Simulation summary

Compound  Space group  System  Method  Result  observed
Bi1 K2 O6 Ta1  Fm$\bar{3}$m  -  GGA-PBEsol  arithmetic mean of the Voigt and Reuss shear moduli 101.4 GPa; Hill Young's modulus E$_H$ 248.9 GPa; elastic stiffness coefficient c$_{11}$ 348.4 GPa; elastic stiffness coefficient c$_{12}$ 54.02 GPa; elastic stiffness coefficient c$_{44}$ 78.71 GPa  -
Sn9C  Cm  -  PET-OMAD-S (machine-learned potential)  arithmetic mean of the Voigt and Reuss shear moduli 17.36 GPa; Hill Young's modulus E$_H$ 46.49 GPa; VRH Poisson's ratio 0.339; polycrystalline longitudinal elastic wave velocity v$_l$ 3.446 km/s; v$_t$ (polycrystal) 1.702 km/s; θ$_D$ from elastic constants 183.2 K  -
Ni2 Pd1 Pt1  I$\bar{4}$m2  -  EAM (force field)  arithmetic mean of the Voigt and Reuss shear moduli 52.82 GPa; Hill Young's modulus E$_H$ 145.8 GPa; elastic stiffness coefficient c$_{11}$ 233.5 GPa; elastic stiffness coefficient c$_{12}$ 187.0 GPa; elastic stiffness coefficient c$_{13}$ 182.0 GPa; elastic stiffness coefficient c$_{33}$ 255.2 GPa  -
Ag2CuBi  P3m1  -  MACE-MPA-0 (machine-learned potential)  arithmetic mean of the Voigt and Reuss shear moduli 7.40 GPa; Hill Young's modulus E$_H$ 21.33 GPa; elastic stiffness coefficient c$_{11}$ 67.32 GPa; elastic stiffness coefficient c$_{12}$ 53.98 GPa; elastic stiffness coefficient c$_{13}$ 57.20 GPa; elastic stiffness coefficient c$_{33}$ 82.72 GPa  -
face-centered cubic Ag  -  -  GFN1-xTB (tight binding)  arithmetic mean of the Voigt and Reuss shear moduli 21.12 GPa; Hill Young's modulus E$_H$ 59.66 GPa; elastic stiffness coefficient c$_{11}$ 131.0 GPa; elastic stiffness coefficient c$_{12}$ 104.4 GPa; elastic stiffness coefficient c$_{44}$ 28.80 GPa  shear modulus = 30 GPa (polycrystal, annealed, commercial purity), Young's modulus = 82.7 GPa (isotropic), C11 = 124 GPa (fcc, 298 K), C12 = 92 GPa (cubic, single crystal, 298 K, adiabatic), C44 = 45.5 GPa (single crystal, 298 K)
HgZnSSe  R3m  -  PET-OMAD-S (machine-learned potential)  arithmetic mean of the Voigt and Reuss shear moduli 20.23 GPa; Hill Young's modulus E$_H$ 54.51 GPa; elastic stiffness coefficient c$_{11}$ 87.61 GPa; elastic stiffness coefficient c$_{12}$ 42.37 GPa; elastic stiffness coefficient c$_{13}$ 41.66 GPa; elastic stiffness coefficient c$_{33}$ 110.2 GPa  -
Ge1 Si1  P3m1  -  optB88-vdW  arithmetic mean of the Voigt and Reuss shear moduli 55.56 GPa; Hill Young's modulus E$_H$ 132.1 GPa; elastic stiffness coefficient c$_{11}$ 152.3 GPa; elastic stiffness coefficient c$_{12}$ 34.94 GPa; elastic stiffness coefficient c$_{13}$ 25.94 GPa  -
Ge1 Mg1 N2  P3m1  -  LDA  arithmetic mean of the Voigt and Reuss shear moduli 78.48 GPa; Hill Young's modulus E$_H$ 199.3 GPa; elastic stiffness coefficient c$_{11}$ 266.9 GPa; elastic stiffness coefficient c$_{12}$ 100.2 GPa; elastic stiffness coefficient c$_{13}$ 65.36 GPa  -
Al3 Ga4 N8 Sc1  Pm  -  PET-OMat-S (machine-learned potential)  arithmetic mean of the Voigt and Reuss shear moduli 94.04 GPa; Hill Young's modulus E$_H$ 238.0 GPa; VRH Poisson's ratio 0.265; polycrystalline longitudinal elastic wave velocity v$_l$ 8.006 km/s; v$_t$ (polycrystal) 4.525 km/s; θ$_D$ from elastic constants 660.4 K  -
Al4 As3 In3 P4  R3m  -  GFN1-xTB (tight binding)  arithmetic mean of the Voigt and Reuss shear moduli 21.80 GPa; Hill Young's modulus E$_H$ 58.73 GPa; elastic stiffness coefficient c$_{11}$ 100.5 GPa; elastic stiffness coefficient c$_{12}$ 49.36 GPa; elastic stiffness coefficient c$_{13}$ 42.88 GPa; elastic stiffness coefficient c$_{33}$ 103.9 GPa  -
Co2 P1  Fm$\bar{3}$m  keeping the Ir$_2$P lattice  PET-OMat-S (machine-learned potential)  arithmetic mean of the Voigt and Reuss shear moduli 40.73 GPa; Hill Young's modulus E$_H$ 97.81 GPa; elastic stiffness coefficient c$_{11}$ 164.4 GPa; elastic stiffness coefficient c$_{12}$ -0.45 GPa; elastic stiffness coefficient c$_{44}$ 24.34 GPa; VRH Poisson's ratio 0.201  -
Br6 Cd1 Hf1  R3  -  PBE+D3(BJ)  arithmetic mean of the Voigt and Reuss shear moduli 6.98 GPa; Hill Young's modulus E$_H$ 17.67 GPa; elastic stiffness coefficient c$_{11}$ 28.26 GPa; elastic stiffness coefficient c$_{12}$ 11.52 GPa; elastic stiffness coefficient c$_{13}$ 4.14 GPa  -